Computed values

- Mo_Al at the Σ5 (310)[001] STGB of CsCl-type RuAl, on an Al site at a distance of 0.9 Å from the grain boundary plane, 1 solute atom per 0.84 nm² of boundary: r2SCAN (remark: not checked against measurements) segregation energy from a substitutional site in bulk RuAl (negative if bound) 0.81 eV